DD-PBE0 on HSE06 geometries predicts that the (Ti_Hf–Si_Hf) defect complex in hafnon (HfSiO₄) (charge +1, spin 1/2, about C1 symmetry, nucleus: Ti with 7 O at 1.88 to 2.17 Å, part of the defect, 5.41 Å from the atom with the most spin) (remark: not checked against measurements) has a nuclear quadrupole coupling constant C_Q of ⁴⁷Ti of 21.4 MHz.

r2SCAN+rVV10 gives layered hexagonal (held flat) Al0.67Sc0.33N with Ca on 4.17% of the cation sites and Ti on 4.17% of the cation sites (stress-free, one quasi-random Al28Sc16Ti2Ca2N48 cell) (remark: not checked against measurements) a total energy relative to the wurtzite structure of 54.8 meV per formula unit.

HSE06 + one-dimensional multiphonon theory predicts that the (Te_Si–In_Si) defect complex in Si (N↑ − N↓ equivalent to 0 μB at q = +1 and 1 μB at q = 0) (remark: depends on the cell's size; from an extrapolated curve; near or past the s-wave limit, so it only shows fast capture; such values missed their lab check badly, and real capture can be far faster) has an electron capture cross section by direct multiphonon emission at 300 K for the defect in charge state +1 of 3.5e-13 cm², an electron capture cross section by direct multiphonon emission at 150 K for the defect in charge state +1 of 4.3e-13 cm², an electron capture cross section by direct multiphonon emission at 450 K for the defect in charge state +1 of 2.8e-13 cm², an electron trapping coefficient at 300 K via direct multiphonon emission, trap charge state +1 prior to capture of 7.3e-06 cm³/s and an apparent activation energy for thermally activated electron capture, from σ_n(T) near 300 K, capture at charge +1 of -0.01 eV.

r2SCAN on r2SCAN+rVV10 geometries gives a Br atom (bonded to Si of the surface) of reacted TiBr4 (split into Br3Ti (on Ni and Si) and Br (on Si)) on clean NiSi(010) slab (Miller indices referred to the Pnma cell with b shortest) (surface coverage 0.89 nm⁻²) (remark: the thin slab distorts; the surface is metastable, as it has a lower form; other products may be lower) a net Bader charge of the bromine atom in the ground state of -0.67 e, a final-state Bader charge of Br, including the core-hole charge of -0.04 e and a Bader electrons gained by the adsorbate upon core-hole creation (overestimates the charge transfer) of 0.47.

DFT-PBEsol gives Cl transport along the coincidence interface of Cu(111) with TaN(0001) of WC type, N-terminated (commensurate 4:3 interface supercell, rotated 30°, TaN strained -0.6%/-0.6%) (remark: the same calculation in r2SCAN missed its lab check; an idealized interface) an E_segr vs the solute in its ground-state site in bulk Cu (<0 = bound) of -0.21 eV.

DFT-r2SCAN gives SiC [F-43m] (in compression along [100], other stresses relaxed) a Si-C bond length (most elongated or least shortened bond) under a compressive strain of 10% of 1.865 Å, a Si-C bond length (most elongated or least shortened bond) under a compressive strain of 12% of 1.863 Å, a Si-C bond length (most elongated or least shortened bond) under a compressive strain of 14% of 1.862 Å, a Si-C bond length (most elongated or least shortened bond) under a compressive strain of 16% of 1.861 Å, a Si-C bond length (most elongated or least shortened bond) under a compressive strain of 18% of 1.861 Å and a Si-C bond length (most elongated or least shortened bond) under a compressive strain of 20% of 1.861 Å.

detailed balance with unit sticking on optB88-vdW//rev-vdW-DF2 gives Al(hfac)(CH3)2 adsorbed on Al/Cu-terminated θ-CuAl2(101) (hfac: hexafluoroacetylacetonate) (remark: the same calculation in rev-vdW-DF2 missed its lab check on binding energies; some starts fell apart, so it may be short-lived) a desorption rate constant at 200 °C, log10(k/s⁻¹) of -0.6, a desorption rate constant at 300 °C, log10(k/s⁻¹) of 3.0 and a desorption rate constant at 400 °C, log10(k/s⁻¹) of 5.5.

RPBE on r2SCAN geometries gives vacancy-mediated Y diffusion in IrO₂ [P4₂/mnm, tetragonal] (substitutional on the Ir site, paired with V_Ir) (remark: not checked against measurements; a structure wasn't relaxed in its final electronic state) a vacancy–solute binding energy, positive for attraction of 0.04 eV.

r2SCAN+rVV10 predicts that the band of the bend of OH bonded to Ta (mixed with the motion of the slab's own bonds; the 2nd highest in wavenumber of 3 such; 3 modes per cell) at the reacting site before the step Ta-O-H* + HfCl4 → Ta-O-HfCl3* + HCl (earlier: TaCl5 binds at O-H and loses Cl as HCl, then H2O replaces the grafted group's Cl with OH, releasing HCl (four times)) on α-cristobalite SiO₂(101) surface with 4.9 single silanol groups per nm² (lateral cell size 1.6 nm²) (remark: such values missed their lab check in r2SCAN+rVV10; less sure, as it couples to atoms that were held) has an intensity-weighted band centre (harmonic) of 731 cm-1.

rev-vdW-DF2 predicts that the elementary step H₂O* + F* ⟶ HF* + OH* on F-precovered Ru(0001) at 11.8 F per nm² (simulation cell of 1.02 nm² in the surface plane) has an O-H bond length in the transition state (breaking bond) of 1.93 Å, a H-F separation at the saddle point for the nascent bond of 0.97 Å, an imaginary frequency of the transition state (magnitude, rigid slab) of 532 cm-1, a net adsorbate charge at the transition state from Bader analysis of -0.23 e and a ZPE correction to the forward barrier of -0.07 eV.

rev-vdW-DF2 on r2SCAN+rVV10 geometries predicts that the reaction Si-O + HCl → Si-Cl + H-O of one molecule with one Si-O bond in amorphous SiO_x (x = 1.75) in a supercell of composition Si₄₀O₇₀ (representative scissile bond of 1.62 Å, attacked Si center 4-fold coordinated by O, departing O 2-fold by Si with a bond angle of 127°) (remark: barely checked against measurements; the glass is a bond-switching model; probably about 0.2 eV too low, to judge by coupled cluster on molecules) has a barrier height ΔE‡ relative to the infinitely separated molecule and glass of 1.62 eV and an activation barrier ΔE‡ referenced to the molecule's most stable precursor state at the bond of 1.76 eV.

LAK ΔSCF on r2SCAN geometries predicts that an O atom (of a hydroxyl; neighbours Zn at 1.96 Å (which has 4 O), In at 2.12 Å (6 O); H at 0.990 Å; 0.99 Å from the defect) at interstitial H (charge -1; as a hydroxyl; nearest metals In at 2.5 Å, Zn at 2.5 Å, In at 2.6 Å, In at 2.7 Å and In at 3.0 Å) in non-crystalline In-Zn oxide of metal composition In:Zn = 2:1 (remark: a learned potential made the glass; it may ionize in a larger cell; metals trap two of the electrons, and in HSE06 such forms are almost never as stable as charge +1; without the cell's charged background, about 0.2 eV higher per unit of positive charge) has a XPS chemical shift ΔE_b of the O 1s level relative to its mean in the defect-free film of 0.54 eV.

RPBE//r2SCAN+rVV10 gives the reaction NMe2* → MeN=CH2* + H* (ligand's decomposition on a metal; following HNMe2 → NMe2* + H) on uncovered W(110) surface (1.13 nm² slab cell) (remark: not checked against measurements) a net energy change on reaction, ΔE of -0.72 eV and an E_rxn to the product, at the best site located of -0.82 eV.

r2SCAN-D4/SMD//B3LYP-D4 gives the aqueous cleavage of the Si-O bond of SiF3-OSi(OH)3 (a cluster model of SiO2) by OH⁻ (4 further explicit waters, etchant at 1 mol/L, a second alternative to the lowest path found, associative path) (remark: this method missed its lab check) a Gibbs free energy barrier at 25 °C (largest rise from the reactants or any preceding minimum) of 54.9 kJ/mol.

rev-vdW-DF2 gives an ordered monolayer of the alkyne C8H6 (R-C≡CH → RCC* + ½ H2, R = phenyl) on unmodified copper (100) (molecular coverage 3.94 nm⁻², 2 per periodic cell) (remark: this kind of calculation missed its lab check) a monolayer thickness (top atom of the uncoated surface to top atom of the molecules, excluding H) of 5.5 Å.

DD-PBE0 on HSE06 geometries predicts that the (Si_Al–S_N) defect complex in AlN (charge +1, spin 1/2, about Cs symmetry, nucleus: N with 1 Si at 1.77 Å and 3 Al at 1.91 to 1.94 Å, 1.77 Å from the atom with the most spin, mean of 2 alike) has an isotropic ¹⁴N hfcc of 36.0 MHz, an axial part b of the ¹⁴N hyperfine interaction (A∥ = a_iso + 2b) of 3.24 MHz, a ¹⁴N NQCC of 0.94 MHz and a net unpaired spin inside the atomic Voronoi polyhedron of 0.075 electrons.